acac overlayer on the mixed Al/Ru termination of RuAl(110), 1.77 nm² cell, acac: acetylacetonate | rev-vdW-DF2 (remark: not checked against measurements) | average formation energy per adsorbate at a coverage of 0.6 nm⁻², relative to gas-phase CH₄, H₂O and H₂ 3.36 eV | average formation energy per adsorbate at a coverage of 1.1 nm⁻², relative to gas-phase CH₄, H₂O and H₂ 3.28 eV | average formation energy per adsorbate at a coverage of 1.7 nm⁻², relative to gas-phase CH₄, H₂O and H₂ 3.40 eV | average formation energy per adsorbate at a coverage of 2.3 nm⁻², relative to gas-phase CH₄, H₂O and H₂ 3.46 eV | average formation energy per adsorbate at a coverage of 2.8 nm⁻², relative to gas-phase CH₄, H₂O and H₂ 3.57 eV | average formation energy per adsorbate at a coverage of 3.4 nm⁻², relative to gas-phase CH₄, H₂O and H₂ 3.96 eV
adlayer of Cp on Al-terminated D023-ZrAl3(110), slab area 1.47 × 10⁻¹⁴ cm² per cell | r²SCAN+rVV10//rev-vdW-DF2 (remark: not checked against measurements) | adlayer formation energy per adsorbate at 0.7/nm², with gaseous CH₄ and H₂ as reference states 5.58 eV | adlayer formation energy per adsorbate at 1.4/nm², with gaseous CH₄ and H₂ as reference states 5.60 eV | adlayer formation energy per adsorbate at 2.0/nm², with gaseous CH₄ and H₂ as reference states 5.62 eV | adlayer formation energy per adsorbate at 2.7/nm², with gaseous CH₄ and H₂ as reference states 5.74 eV | adlayer formation energy per adsorbate at 3.4/nm², with gaseous CH₄ and H₂ as reference states 5.93 eV | adlayer formation energy per adsorbate at 4.1/nm², with gaseous CH₄ and H₂ as reference states 6.04 eV
EtCp overlayer on the (100) face of iridium, slab area 1.86 × 10⁻¹⁴ cm² per cell | RPBE//rev-vdW-DF2 (remark: not checked against measurements; a forced packing, past saturation) | adlayer formation energy per adsorbate at 3.2/nm², with gaseous CH₄ and H₂ as reference states 7.75 eV | adlayer formation energy per adsorbate at 3.8/nm², with gaseous CH₄ and H₂ as reference states 8.26 eV
adlayer of Me-amd on Al/Cu-terminated η2-CuAl(001) (axes b < c < a), 1.48 nm² cell, Me-amd: N,N'-dimethylacetamidinate | rev-vdW-DF2 (remark: not checked against measurements; a forced packing, past saturation) | average formation energy per adsorbate at a coverage of 4.1 nm⁻², relative to gas-phase CH₄, NH₃ and H₂ 3.10 eV